DFT results

* bare amorphous HfO2, reaction [C2H6N]* + Ru(tmm)(CO)3 → [C2H6N]Ru(tmm)(CO)2* + CO (Ru(tmm)(CO)3 = tricarbonyl(trimethylenemethane)ruthenium) at a full inhibitor layer of (dimethylamino)trimethylsilane (bound by SiMe3(NMe2) → SiC3H9* + C2H6N*; 0.8 per nm²), 1.19 nm² cell, gas at 10 Pa: transition-state theory on rev-vdW-DF2//r2SCAN+rVV10 (remark: not checked against measurements; an unconfirmed saddle; one patch of a glass that a learned potential made; with estimated vibrations) log10 of the net rate per site in s⁻¹, ignoring competing reactions (150 °C) -19.2, log10 of the net rate per site in s⁻¹, ignoring competing reactions (250 °C) -15.7, log10 of the net rate per site in s⁻¹, ignoring competing reactions (350 °C) -13.3
* clean Mo(110), reaction MoF6 → MoF4* + F* + F* at a full inhibitor layer of pyridine (bound by pyridine → C5H4N* + ½ H2; 4.6 per nm²), 1.54 nm² slab cell, gas phase at 10 Pa: transition-state theory on r2SCAN+rVV10 (remark: not checked against measurements; each molecule is taken to wait as the bound ion; from a constrained structure, not a true saddle; the adsorbed precursor is ionized, so this holds only at about one per cell; the inhibitors move aside, over an unknown barrier; the product can fall back, so it assumes a further step that takes 1 s; the top may be a constrained point on the way into the layer; with estimated vibrations) log10 of the net rate per site in s⁻¹, ignoring competing reactions (250 °C) 1.8, log10 of the net rate per site in s⁻¹, ignoring competing reactions (400 °C) 1.2, log10 of the net rate per site in s⁻¹, ignoring competing reactions (550 °C) 0.8
* low-cristobalite SiO2(101) carrying 4.9 single (non-geminal) silanols per nm², reaction Ru(tmm)(CO)3 → Ru(tmm)(CO)2* + CO (Ru(tmm)(CO)3 = tricarbonyl(trimethylenemethane)ruthenium) at a full inhibitor layer of (dimethylamino)trimethylsilane (bound by SiMe3(NMe2) + H* → SiC3H9* + C2H7N; 2.5 per nm²), 1.63 nm² slab cell, gas phase at 10 Pa: transition-state theory on optB88-vdW//r2SCAN+rVV10 (remark: not checked against measurements; with estimated vibrations) log10 of the net rate per site in s⁻¹, ignoring competing reactions (150 °C) -23.5, log10 of the net rate per site in s⁻¹, ignoring competing reactions (250 °C) -19.1, log10 of the net rate per site in s⁻¹, ignoring competing reactions (350 °C) -16.0
* a-MoO3 with 4.1 OH/nm² (Mo native oxide model), reaction O-H* + Ru(tmm)(CO)3 → O-Ru(CO)3(tmm·H)* (Ru(tmm)(CO)3 = tricarbonyl(trimethylenemethane)ruthenium) at a full inhibitor layer of aniline (bound by aniline + OH* → C6H6N* + H2O; 2.7 per nm²), less one molecule per cell,, 1.46 nm² slab cell, gas phase at 10 Pa: transition-state theory on rev-vdW-DF2//r2SCAN+rVV10 (remark: not checked against measurements; a structure isn't fully relaxed; from a constrained structure, not a true saddle; one patch of a glass that a learned potential made; the product can fall back, so it assumes a further step that takes 1 s; with estimated vibrations) log10 of the net rate per site in s⁻¹, ignoring competing reactions (150 °C) -11.1, log10 of the net rate per site in s⁻¹, ignoring competing reactions (250 °C) -11.6, log10 of the net rate per site in s⁻¹, ignoring competing reactions (350 °C) -11.9
* bare W(110), reaction SiH(NMe2)3 → SiH(NMe2)2* + NMe2* (SiH(NMe2)3 = tris(dimethylamino)silane) at a full inhibitor layer of butanethiol (bound by BuSH → C4H9S* + ½ H2; 6.1 per nm²), less one molecule per cell,, 1.48 nm² cell, gas at 10 Pa: transition-state theory on optB88-vdW//r2SCAN+rVV10 (remark: not checked against measurements; from a constrained structure, not a true saddle; the final products' energy is unknown; the inhibitors move aside, over an unknown barrier; the reference layer relaxed to a lower form; with estimated vibrations) log10 of the net rate per site in s⁻¹, ignoring competing reactions (150 °C) -55.7, log10 of the net rate per site in s⁻¹, ignoring competing reactions (250 °C) -45.9, log10 of the net rate per site in s⁻¹, ignoring competing reactions (350 °C) -39.1
* clean Ru(0001), reaction Ru(acac)3 → Ru(acac)2* + acac* (Ru(acac)3 = tris(acetylacetonato)ruthenium) at a full inhibitor layer of acetic acid (bound by AcOH → C2H3O2* + ½ H2; 7.6 per nm²), less one molecule per cell,, 1.57 nm² slab cell, gas phase at 10 Pa: transition-state theory on rev-vdW-DF2//r2SCAN+rVV10 (remark: not checked against measurements; a surface atom is drawn up, over an unknown barrier; from a constrained structure, not a true saddle; the final products' energy is unknown; with estimated vibrations) log10 of the net rate per site in s⁻¹, ignoring competing reactions (150 °C) -73.9, log10 of the net rate per site in s⁻¹, ignoring competing reactions (250 °C) -61.2, log10 of the net rate per site in s⁻¹, ignoring competing reactions (350 °C) -52.5
* clean Pt(111), reaction [C2H3O2]* + MoO2Cl2 → Cl* + [C2H3O2]MoO2Cl* at a full inhibitor layer of acetic acid (bound by AcOH → C2H3O2* + ½ H2; 7.2 per nm²), 1.67 nm² slab cell, gas phase at 10 Pa: transition-state theory on rev-vdW-DF2//r2SCAN+rVV10 (remark: not checked against measurements; a product has no bond to the surface, and might desorb; the product can fall back, so it assumes a further step that takes 1 s; with estimated vibrations) log10 of the net rate per site in s⁻¹, ignoring competing reactions (250 °C) -12.9, log10 of the net rate per site in s⁻¹, ignoring competing reactions (400 °C) -10.6, log10 of the net rate per site in s⁻¹, ignoring competing reactions (550 °C) -10.8
* bare Cu(111), reaction [C6H6N]* + Ta(NMe2)5 → NMe2* + [C6H6N]Ta(NMe2)4 (Ta(NMe2)5 = pentakis(dimethylamido)tantalum) at a full inhibitor layer of aniline (bound by aniline → C6H6N* + ½ H2; 5.4 per nm²), less one molecule per cell,, 1.48 nm² cell, gas at 10 Pa: transition-state theory on optB88-vdW//r2SCAN+rVV10 (remark: not checked against measurements; a surface atom is drawn up, over an unknown barrier; an inhibitor lifts off the surface, over an unknown barrier; from a constrained structure, not a true saddle; the products lie above the transition state; with estimated vibrations) log10 of the net rate per site in s⁻¹, ignoring competing reactions (150 °C) -17.0, log10 of the net rate per site in s⁻¹, ignoring competing reactions (250 °C) -13.3, log10 of the net rate per site in s⁻¹, ignoring competing reactions (350 °C) -10.8
* a-Ta2O5/O-MoH(C5H5)2* with 4.7 OH nm⁻², formed via O-H* + MoCp2H2 → O-MoH(C5H5)2* + H2, reaction MoH(C5H5)2* + H2 → MoH2(C5H5)2* + H* (with that H on an atom that held the fragment, and then MoC10H12 leaves to the gas), 1.27 nm² slab cell, gas phase at 10 Pa: transition-state theory on optB88-vdW//r2SCAN+rVV10 (remark: not checked against measurements; a lower path may exist; an upper limit; one patch of a glass that a learned potential made; the precursor's own reaction is doubtful; the slab has a lower form) log10 of the net rate per site in s⁻¹, ignoring competing reactions (150 °C) -9.3, log10 of the net rate per site in s⁻¹, ignoring competing reactions (250 °C) -6.9, log10 of the net rate per site in s⁻¹, ignoring competing reactions (350 °C) -5.1, log10 of the net rate per site in s⁻¹, ignoring competing reactions (450 °C) -3.9
* Si(100)-(2×1), with one Cl on each dimer atom, reaction RuCp2 → Ru(C5H5)* + C5H5* (opening one of the surface's Si-Si bonds; RuCp2 = bis(cyclopentadienyl)ruthenium), 1.18 nm² cell, gas at 10 Pa: transition-state theory on HSE06-D3(BJ)//r2SCAN+rVV10 (remark: r2SCAN+rVV10 missed its lab check on sticking probabilities; the product can fall back, so it assumes a further step that takes 1 s; with estimated vibrations) log10 of the net rate per site in s⁻¹, ignoring competing reactions (150 °C) -48.7, log10 of the net rate per site in s⁻¹, ignoring competing reactions (250 °C) -41.9, log10 of the net rate per site in s⁻¹, ignoring competing reactions (350 °C) -37.3, log10 of the net rate per site in s⁻¹, ignoring competing reactions (450 °C) -33.9
* bare (100) face of TiN, reaction Mo(MeCp)(CO)2(NO) → Mo(MeCp)(CO)2(NO)* (between the inhibitors; Mo(MeCp)(CO)2(NO) = dicarbonyl(methylcyclopentadienyl)(nitrosyl)molybdenum) at a full inhibitor layer of bis(dimethylamino)dimethylsilane (bound by SiMe2(NMe2)2 → SiC4H12N* + C2H6N*; 1.1 per nm²), 1.78 nm² slab cell, gas phase at 10 Pa: transition-state theory on optB88-vdW//r2SCAN+rVV10 (remark: not checked against measurements; from a constrained structure, not a true saddle; its electronic state is in doubt; the top may be a constrained point on the way into the layer; the top may be too high; with estimated vibrations) log10 of the net rate per site in s⁻¹, ignoring competing reactions (150 °C) -0.3, log10 of the net rate per site in s⁻¹, ignoring competing reactions (250 °C) -0.4, log10 of the net rate per site in s⁻¹, ignoring competing reactions (350 °C) -1.0
* hydroxylated monoclinic ZrO2(-111), with 4.5 bridging OH per nm², carrying the product of O-H* + RuCpEt(CO)2 → O-RuEt(CO)2* + CpH, reaction RuEt(CO)2* + H2 → RuH(CO)2* + C2H6, 1.33 nm² slab cell, gas phase at 10 Pa: transition-state theory on optB88-vdW//r2SCAN+rVV10 (remark: not checked against measurements; a higher saddle may lie on the way; the reference surface relaxed to a lower form) log10 of the net rate per site in s⁻¹, ignoring competing reactions (150 °C) -6.4, log10 of the net rate per site in s⁻¹, ignoring competing reactions (250 °C) -4.8, log10 of the net rate per site in s⁻¹, ignoring competing reactions (350 °C) -3.7, log10 of the net rate per site in s⁻¹, ignoring competing reactions (450 °C) -2.9